| Compound | Space group | Functional | Remark | Heat of formation [eV atom⁻¹] |
|---|---|---|---|---|
| BaPt2Zn2 | I4/mmm | OFR2 | doubtful: it includes the strain energy of another functional's geometry | -0.65 |
| MgAl2S4 | R-3m | DFT-LDA | doubtful: it includes the strain energy of another functional's geometry | -1.34 |
| Ca2Br3F | Pn-3m | PET-MAD-S 1.6 (machine-learned potential) | - | -2.60 |
| LaInF6 | R-3 | SevenNet-l3i5 (machine-learned potential) | - | -3.37 |
| CrAuSe4 | P2/m | DFT-LDA | doubtful: it includes the strain energy of another functional's geometry | -0.17 |
| Na3Sr2CaAsSb2 | Amm2 | r2SCAN meta-GGA | - | -1.02 |
| Sr3Ca3As4P2 | P-62m | r2SCAN+rVV10 | - | -1.28 |
| Ti3Ru2Ir | P4/mmm | RPA@r2SCAN | - | -0.79 |
| NaMgAs | P-6m2 | r2SCAN meta-GGA | - | -0.58 |
| K3VSe4 | I-43m | HSE06 hybrid DFT | - | -1.14 |
| Ta2WAl3 | R-3m | r2SCAN meta-GGA | - | -0.22 |
| TaVNbRu | P4mm | optB88-vdW | - | -0.20 |
| Na2PbI4 | Cmmm | r2SCAN meta-GGA | - | -1.31 |
| ScZr3C | Pm-3m | r2SCAN meta-GGA | - | -0.35 |
| WNiSi2 | Cm | r2SCAN meta-GGA | - | -0.12 |
| SrCoIn2 | Cmcm | PET-OMat-S (machine-learned potential) | - | -0.16 |
| Cd6HfO8 | Fm-3m | optB88-vdW | - | -1.70 |
| BeCuAgSnTe4 | I-4 | DFT-LDA | doubtful: it includes the strain energy of another functional's geometry | -0.09 |
| Fe2CoGa | F-43m | RPA@PBEsol | doubtful: it includes the strain energy of another functional's geometry | -0.17 |
| Hf3S2SeTe3 | R3 | mBEEF | doubtful: it includes the strain energy of another functional's geometry | -1.23 |
| TaWSe3S | Pm | rMS-RPBEl | doubtful: it includes the strain energy of another functional's geometry | -0.61 |
| TiTa2V3C3 | P3m1 | optPBE-vdW | - | -0.55 |
| TaPdZn2 | P4/mmm | OFR2 | - | -0.23 |
| CsNaSe | P-6m2 | DFT (PBEsol) | - | -1.03 |
| Al5N2P2Sb | R3m | HSE06 hybrid DFT | - | -0.45 |
| Sr2Ru4Ge2AsP | Amm2 | r2SCAN meta-GGA | - | -0.74 |
| Al3P2Bi | P-4m2 | DFT (PBEsol) | - | -0.27 |
| SnTi2Te6 | P-31m | rVV10 | - | -0.43 |
| Ba4PC | P2/m | BEEF-vdW | - | -0.20 |
| InBiSe4 | P2/c | HSE06 hybrid DFT | - | -0.29 |
| YKSTe | R3m | DFT (PBEsol) | - | -1.61 |
| PtIn4 | Pm-3m | DFT (PBEsol) | - | -0.07 |